First-principles data

hydroxylated (001) surface of anatase TiO2, bearing 4.7 terminal OH groups per square nanometre, reaction O-TiCl3* + H2O → O-TiCl2(OH)* + HCl (co-reactant's ligand exchange; following O-H* + TiCl4 → O-TiCl3* + HCl; the grafted Ti is bonded to one O and one OH of the surface), 1.28 nm² simulation cell / rev-vdW-DF2//r2SCAN+rVV10 (remark: not checked against measurements) / adsorption energy prior to reaction, negative for binding -0.84 eV
amorphous SiO2 with 1.4 free OH per nm², ligand transfer O* + SOCl2 → O-SOCl* + Cl*, which hands Cl to a top Si atom (originally bonded to 4 O), 1.45 nm² cell / HSE06-D3(BJ)//r2SCAN+rVV10 (remark: not checked against measurements; one patch of a glass that a learned potential made; the site is in a strained three-membered ring; the surface is metastable, as it has a lower form) / pre-reaction adsorption energy, negative for a bound state -0.82 eV / reaction energy ΔE_r from the isolated reactants to the product -1.48 eV
2×1-reconstructed Si0.5Ge0.5(100) surface, one Cl per dimer atom, etch step (*Si)GeCl3 + HCl(g) → *SiH + GeCl4(g) (HCl breaking the last Ge-Si back bond; once the site has reacted with 2 Cl2), site with one Ge atom initially bonded to three Cl (2.17, 2.17, 2.17 Å) and one Si (2.52 Å), 1.22 nm² surface cell / RPBE//r2SCAN+rVV10 (remark: not checked against measurements; includes the strain of a crowded layer; one random arrangement of the alloy) / pre-reaction adsorption energy, negative for a bound state 0.04 eV / net reaction energy including product desorption, relative to the separated reactants -3.26 eV / final-state energy before desorption, relative to the separated reactants -3.03 eV / energy of the desorbed gaseous product relative to its adsorbed state -0.23 eV
fluorinated monoclinic HfO2(-111), with 18.3 F per nm², ligand transfer F* + BCl3 → Cl* + BFCl2, which hands Cl to a top Hf atom (originally bonded to 5 F and 3 O), 1.31 nm² cell / ωB97M-V//r2SCAN+rVV10 (remark: not checked against measurements; the starting site has a lower form; the surface is metastable, as it has a lower form) / pre-reaction adsorption energy, negative for a bound state -0.48 eV / overall reaction energy for the lowest-energy surface structure found, separated reactants to separated products -0.23 eV
clean Si(111)-2×2 with adatoms, reaction SiH3CH3(g) → SiH3* + CH3* (dissociative adsorption; SiH3 goes to the Si rest atom and CH3 to the Si adatom) at an adatom and the nearest rest atom (bare Si and bare Si), computational cell spanning 1.54 nm^2 / RPBE//r2SCAN+rVV10 (remark: not checked against measurements) / adsorption energy prior to reaction (negative values indicate binding) 0.13 eV / ΔE from reactants at infinite separation to product -1.38 eV
H-terminated GaN(0001) apart from the reaction site, reaction H2(g) + C2H5* → H* + C2H6(g) (exchange with a surface group; the molecule's H atom bonds to the surface group's C atom, and the rest of the molecule stays on the surface) at a surface Ga atom, three-quarters of the surface atoms H-terminated, an adjacent Ga among them, A = 1.05 nm² per cell / HSE06-D3(BJ)//r2SCAN+rVV10 (remark: not checked against measurements) / adsorption energy prior to reaction, negative for binding -0.25 eV / overall reaction energy, from separated reactants to separated products -0.05 eV / product-complex energy relative to the separated reactants (products adsorbed, not yet desorbed) -0.55 eV / energy needed to release the adsorbed product into the gas phase 0.50 eV
adsorbate-free Si(001)-(2×1), reaction PH3(g) → PH2* + H* (dissociative adsorption; PH2 goes to the Si atom and H to the Sb atom) at the two atoms of one dimer (bare Si and bare Sb), 2.36 nm² simulation cell / HSE06-D3(BJ)//r2SCAN+rVV10 (remark: not checked against measurements; its electronic state is in doubt; the adsorbed state is at another site) / adsorption energy prior to reaction, negative for binding -1.38 eV
hydroxylated monoclinic ZrO2(-111), with 4.5 bridging OH per nm², reaction O-H* + InMe3 → O-InMe2* + CH4 (first ligand exchange), computational cell spanning 1.33 nm^2 / RPBE//r2SCAN+rVV10 (remark: not checked against measurements; includes a rearrangement of the surface) / adsorption energy prior to reaction (negative values indicate binding) 0.10 eV
otherwise H-covered Ge(110), reaction SiHCl3(g) → SiCl3* + H* (dissociative adsorption) at two bonded surface atoms (bare Ge and bare Ge), 1.36 nm² cell / HSE06-D3(BJ)//r2SCAN+rVV10 (remark: not checked against measurements) / adsorption energy prior to reaction, negative for binding -0.57 eV / overall reaction energy, from the separated reactants to the product -1.79 eV
TiN(111), with a full layer of O in the places of the next N, and H on one O in three, etch step *Ti + *OH + HF(g) → *Ti-F + H2O(g) (HF turning OH into H2O), in-plane supercell area: 0.93 nm2 / rev-vdW-DF2//r2SCAN+rVV10 (remark: not checked against measurements) / pre-reaction adsorption energy, negative for a bound state -0.62 eV / net reaction energy including product desorption, relative to the separated reactants -0.08 eV / final-state energy before desorption, relative to the separated reactants -0.67 eV / energy of the desorbed gaseous product relative to its adsorbed state 0.60 eV
otherwise H-covered 4H-SiC(000-1), reaction SiHCl3(g) → SiCl3* + H* (dissociative adsorption) at two neighbouring top atoms (bare C and bare C), 0.98 nm² cell / r2SCAN+rVV10 (remark: not checked against measurements) / adsorption energy prior to reaction, negative for binding -0.40 eV / overall reaction energy, from the separated reactants to the product -4.33 eV
bare NiSi(010) surface, indexed in Pnma with b as the shortest axis, etch step CH3F(g) → CH3 (on 2 Ni) + F (on 1 Si) (CH3F breaking its C-F bond), in-plane supercell area: 1.13 nm2 / rev-vdW-DF2//r2SCAN+rVV10 (remark: not checked against measurements; the surface is metastable, as it has a lower form) / pre-reaction adsorption energy, negative for a bound state -0.22 eV / reaction energy ΔE_r from the isolated reactants to the product -1.95 eV
(111) facet of CaF2, ligand transfer F* + SiCl4 → Cl* + SiFCl3, which hands Cl to a top Ca atom (originally bonded to 7 F), in-plane supercell area: 1.52 nm2 / HSE06-D3(BJ)//r2SCAN+rVV10 (remark: not checked against measurements) / pre-reaction adsorption energy, negative for a bound state -0.66 eV / net reaction energy including product desorption, relative to the separated reactants -0.76 eV / final-state energy before desorption, relative to the separated reactants -1.27 eV / energy of the desorbed gaseous product relative to its adsorbed state 0.51 eV
β-Si3N4 (0001) surface with OH and NH densities of 6.0 and 6.0 nm⁻², respectively, reaction O-H* + Hf(NMe2)4 → O-Hf(NMe2)3* + HNMe2 (first ligand exchange), 1.50 nm² simulation cell / ωB97M-V//r2SCAN+rVV10 (remark: not checked against measurements) / adsorption energy prior to reaction, negative for binding -0.95 eV / overall reaction energy, from separated reactants to separated products -1.64 eV / product-complex energy relative to the separated reactants (products adsorbed, not yet desorbed) -2.10 eV / energy needed to release the adsorbed product into the gas phase 0.46 eV
AlN(10-10), with one NH2 on each top Al and one H on each top N, reaction N-AlMe2* + N2H4 → N-AlMe(NHNH2)* + CH4 (co-reactant's ligand exchange; following N-H* + AlMe3 → N-AlMe2* + CH4; the grafted Al is bonded to one N and one NH2 of the surface), 0.93 nm² cell / rev-vdW-DF2//r2SCAN+rVV10 (remark: not checked against measurements) / adsorption energy prior to reaction, negative for binding -0.46 eV / overall reaction energy, from separated reactants to separated products -0.61 eV / reaction energy from separated reactants to separated products, best site found -1.15 eV / product-complex energy relative to the separated reactants (products adsorbed, not yet desorbed) -0.76 eV / energy needed to release the adsorbed product into the gas phase 0.16 eV
α-AlF3(01-12) with one added AlF3 unit, ligand transfer F* + TiCl4 → Cl* + TiFCl3, which hands Cl to the added Al atom (originally bonded to 5 F), 1.92 nm² cell / HSE06-D3(BJ)//r2SCAN+rVV10 (remark: not checked against measurements) / pre-reaction adsorption energy, negative for a bound state -1.55 eV / net reaction energy including product desorption, relative to the separated reactants 0.08 eV / final-state energy before desorption, relative to the separated reactants -1.64 eV / energy of the desorbed gaseous product relative to its adsorbed state 1.72 eV